DFT results

At the DFT (PBEsol) level, a neutral missing indium atom (site 1 of 2) in tetragonal Y₁₂In₃Al (P4/mmm) (32-atom cell, from the pure elements) shows a formation enthalpy of 3.9 eV.